Calculated properties

A-type La2O3, V_O–Sr_La complex, charge 0, spin 1/2, on the O site with 6 La at a mean 2.73 Å, about Cs symmetry, nucleus: La with 7 O at 2.36 to 2.72 Å, 6.18 Å from the atom with the most spin by HSE06 (remark: the isotropic part lacks core polarization) → ¹³⁹La Fermi contact hyperfine coupling 11.5 MHz, lanthanum-139 axial hyperfine parameter b (with A∥ = a + 2b) 0.20 MHz